First-principles data

Compound; Symmetry; Functional; Result
trigonal Ca2Bi2Se5; P-3m1, trigonal; r2SCAN shifted to the HSE06 gap+SOC; "n⊥c (λ = 589 nm) 3.77; refractive index along the c axis at 589 nm 3.65"
rhombohedral Mn3Sc3Se8; R-3m, rhombohedral; r2SCAN shifted to the HSE06 gap; "long-wavelength index of refraction 3.29; electronic contribution to the dielectric constant 10.9; n(589 nm) 2.76; birefringence in the long-wavelength limit 0.597; Δn(589 nm) 0.497; optical absorption edge at 1 μm⁻¹ (direct transitions only) 0.76 eV"
C12H14B2F8N2; P21/c; r2SCAN+rVV10; "magnitude of the N quadrupole coupling constant 0.705 MHz; N NQR frequency ν_NQR (highest line) 0.544 MHz"
monoclinic Zr2BeAs; P21/m, monoclinic; r2SCAN; "magnitude of the As quadrupole coupling constant 18.6 MHz; As NQR frequency ν_NQR (highest line) 9.35 MHz"